Computed values

Calculations on Sr2MnSb2 (space group Pnma) with r2SCAN+rVV10 yield an electron effective mass of 1.50 m_e.